Crystal	Space group	System	Method	Work function [eV]
BaMg4Si3(100) surface	P4/mmm	top layer BaMg2Si, then Mg2Si2	r²SCAN	2.96
CrFeCoGe(011) surface	Imm2	top layer half a layer of Fe, then Ge	r²SCAN	3.84
Ta3Te4(001) surface	C2/m	top layer Ta, then Te	r²SCAN	3.38
TaRu3(10-10) surface	P-6m2	top layer TaRu, then 2 Ru	r²SCAN	4.51